Simulation summary

Within optB88-vdW//rev-vdW-DF2, the elementary step cyclo[CH₂CH₂CH₂CHCH₂CH₂CHCH]* → 1,5-COD* + H* over Rh(100) (cod: 1,5-cyclooctadiene) (remark: the same calculation in rev-vdW-DF2 missed its lab check) is found to have an energy barrier for the surface reaction from the adsorbed initial state of 0.47 eV.
A Ga atom (with a share of the trapped electrons; neighbours O at 1.95, 2.04 and 2.15 Å; nearest metal Ga at 2.50 Å; 1.75 Å from the defect) at an O vacancy holding one H (charge -1; as H on metal; the missing O was bonded to 3 Ga; nearest metals Ga at 1.8 Å, Ga at 1.8 Å, Ga at 2.0 Å, Ga at 3.3 Å and Ga at 3.6 Å) in In-Ga-O in the amorphous phase (In:Ga at. ratio 1:5) was studied in DFT-r2SCAN (remark: a learned potential made the glass; metals trap two of the electrons, and in HSE06 such forms are almost never as stable as charge +1), where its increase in s-electron count within the atomic sphere relative to the same atom without the defect equals 0.23.
The band of the antisymmetric N-H stretch of weakly hydrogen-bonded NH2 bonded to Si (one mode per cell) at the reacting site before the step N-H* + B2H6 → N-B2H5* + H2 on β-Si3N4(0001) with 6.0 NH2 and 6.0 NH per nm² (1.5 nm² cell) was studied in r2SCAN+rVV10 (remark: such values missed their lab check in r2SCAN+rVV10; rough for a hydrogen-bonded group), where its anharmonic frequency (Morse estimate) equals 3442 cm^-1.
Within scalar-relativistic PBE0, the Re–Ir pair (neutral atoms, isolated) (zero of energy at infinitely separated atoms, lowest electronic state obtained) (remark: not checked against measurements) is found to have an energy relative to the separated atoms at R = 0.45 Å of 7590.3 eV, an energy relative to the separated atoms at R = 0.5 Å of 5330.1 eV, an energy relative to the separated atoms at R = 0.6 Å of 2693.7 eV, an energy relative to the separated atoms at R = 0.7 Å of 1471.5 eV, an energy relative to the separated atoms at R = 0.8 Å of 839.0 eV and an energy relative to the separated atoms at R = 0.9 Å of 490.9 eV.
a free-standing fluorite (Fm-3m) CeO₂(110) slab with 8 cation layers (HCl coverage of 2 per 42 Å² on each side) was studied in r2SCAN+rVV10 (remark: not checked against measurements; sensitive to the arrangement of H), where its relative change in interlayer spacing from the bulk value for cation layers 7 and 8 (layer 1 at the face with the higher vacuum level) equals -3.4 %.
Within r2SCAN + one-dimensional multiphonon theory with HSE06 coupling, Co substituting for Mg in B1 magnesium oxide (overall spin moment 0 μB when the defect charge is +1, 1 μB when it is 0, metastable arrangement when it is 0) (remark: the spin is unsure; a lower electronic state was found; a real capture probably passes through an excited state; other routes probably dominate; depends on where the coupling is taken; such values missed their lab check badly, and real capture can be far faster) is found to have a σ_p (direct multiphonon, 300 K, q = 0) of 6.3e-21 cm².
an antiparallel bilayer of GaSe-type InS on SnSe₂ in AbC AccA stacking (stacking listed bottom to top, anions in uppercase, layers strained to a common in-plane lattice constant) was studied in HSE06-D3(BJ) on r2SCAN+rVV10 geometries (remark: not checked against measurements), where its potential step (top vacuum minus bottom vacuum) equals 0.1 mV.
Within HISS, interstitial H near the Ge(111)/GeO₂ interface (site in a-GeO₂ at 2.2 Å from interface no. 1, coordinated by 1 O in the +1 state and by 1 O in the -1 state) (remark: one site in one model; a metastable level in HSE06; includes a wider rearrangement of the stack; the H stays a proton, with its electrons on the stack's own atoms; the same calculation in HSE06 missed its lab check) is found to have an ε(0/-1) − E_VBM, Ge of 0.83 eV.
Within r2SCAN+rVV10 on rescaled r2SCAN geometries, one Cl atom captured by the N monovacancy in tungsten mononitride (Pm3̄m) (Cl adjacent to 4 W and 8 N) (remark: not checked against measurements; the lowest interstitial has a host atom off its site, which may take a high barrier to reach; in the undisturbed crystal it would dissolve less, bind to vacancies much more strongly and perhaps move faster) is found to have a ZPE-uncorrected E_bind(Cl_i–vacancy) with attraction taken as positive of 3.15 eV and a Cl–vacancy binding energy (relative to interstitial Cl, positive for attraction, with r2SCAN ZPE correction) of 3.15 eV.
the loss of one H atom from adsorbed NH₂ to the Si/Ti-terminated Ti₅Si₃(0001) surface, leaving NH* and H* was studied in r2SCAN+rVV10//rev-vdW-DF2 (remark: not checked against measurements; run without spin, with rev-vdW-DF2's change with spin added; the program warned about an electronic state), where its reaction energy for separately adsorbed reactants and products equals -1.90 eV.
Within r2SCAN+rVV10, PH₃ adsorbed on fluorinated α-Al₂O₃(0001) with 5.1 terminal F and 5.1 bridging F per nm² (molecular adsorbate, areal density 0.73 nm⁻²) is found to have an energy cost of deforming the surface to its adsorbed geometry of 0.80 eV, a distortion energy of the adsorbate, E_dist,ads of 0.12 eV, an interaction energy (E_int) of the distorted fragments, adsorbate and surface of -1.67 eV, a nonlocal correlation contribution to the adsorption energy (dispersion) of -0.19 eV, a ΔZPE of adsorption of 0.10 eV and a highest harmonic ν̃ of the adsorbate of 2514 cm^-1.
Vanadium substituting for Si paired with P substituting for C in 4H-silicon carbide (4H polytype, charge 0, spin 1, on the quasi-cubic site of C and the quasi-cubic site of Si, about C3v symmetry, nucleus: P with 3 Si at 2.15 to 2.16 Å and 1 V at 2.28 Å, part of the defect, 2.28 Å from the atom with the most spin) was studied in PBEsol on HSE06 geometries, where its net unpaired spin inside the atomic Voronoi polyhedron equals 0.043 electrons.
Within LAK on r2SCAN geometries, an H atom (of a hydroxyl; nearest O at 0.979 and 1.86 Å; its O has In at 2.07 Å (which has 6 O), In at 2.17 Å (5 O)) at interstitial H (charge +1; as a hydroxyl; nearest metals In at 2.5 Å, In at 2.5 Å, In at 2.7 Å, Zn at 3.0 Å and In at 3.3 Å) in amorphous In-Ga-Zn oxide (In:Ga:Zn = 2:1:2) (remark: such values missed their lab check, which had only other elements; a learned potential made the glass) is found to have a ²H quadrupolar coupling constant (C_Q) of 0.247 MHz and a quadrupole asymmetry parameter η of 0.05.
the aqueous cleavage of the Si-O bond of SiF-O at a bridgehead of the cage Si(OSiH2O)3SiH (a cluster model of SiO2) by HF (plus 3 explicit H2O, etchant conc. 1 M, proceeding associatively) was studied in PBE0-D3(BJ)/SMD//B3LYP-D4 (remark: this method missed its lab check; the change with temperature is unreliable), where its common logarithm of the transition-state theory (TST) rate per bond per second in 1 molar etchant at 80 °C equals 2.4.
Within ωB97M-V/SMD//B3LYP-D4, the second intermediate in the aqueous cleavage of the Ti-O bond of Ti(OH)3-OTi(OH)3 (a cluster model of TiO2) by oxalic acid (3 further explicit waters, etchant at 1 mol/L, a path on which the metal first binds the new group; at this point: with the bond whole and a new group other than water on the metal) is found to have a Wiberg bond index of the Ti–O bond to the leaving group of 0.82, an intrinsic atomic orbital partial charge on the central titanium atom of 1.48 e and an IAO charge q(O) of the leaving atom of -0.67 e.
Within PW6B95-D3(BJ)//ωB97X-D3(BJ), the reactant-side complex (gas-phase protolysis, Sn(CH₃O)Cl + CH₃OH → Sn(CH₃O)₂ + HCl) (in the singlet electronic state) (remark: not checked against measurements) is found to have an enthalpy relative to the separated reactants at 298 K of -53.6 kJ/mol.